Calculated properties

At the r2SCAN level, a (103)-oriented surface of Sc3TiNi4 [P4/mmm] (non-spin-polarized) shows a work function of 3.56 eV.
At the r2SCAN level, the (110) surface of MnIr7 [Fm-3m] shows a work function of 4.95 eV.
According to r2SCAN+rVV10, a (100)-oriented surface of La6GaSi2 [Immm] has a work function of 2.92 eV.
At the r2SCAN level, a (11-23)-oriented surface of Ca2NiRh3 [R-3m] (non-spin-polarized) shows a work function of 3.51 eV.
According to r2SCAN, a (10-13)-oriented surface of Ti2CSb [P63/mmc] has a work function of 4.34 eV.
According to r2SCAN, a (110)-oriented surface of LaBiSe [P4/nmm] has a work function of 3.54 eV.
At the r2SCAN+rVV10 level, the (111) surface of A15 Mo3Pt [Pm-3n] shows a work function of 4.42 eV.
According to r2SCAN, a (132)-oriented surface of Mg2Rh3Si [Cmmm] has a work function of 4.34 eV.
At the r2SCAN level, a (10-11)-oriented surface of LaIr [P63/mmc] shows a work function of 3.28 eV.
At the r2SCAN level, a (0001)-oriented surface of Sc2C [R-3m] shows a work function of 3.79 eV.
At the PBEsol level, a (11-20)-oriented surface of Ti3Se4 [P63/m] shows a work function of 4.46 eV.
According to r2SCAN, a (01-15)-oriented surface of InGeO2 [R-3m] has a work function of 4.94 eV.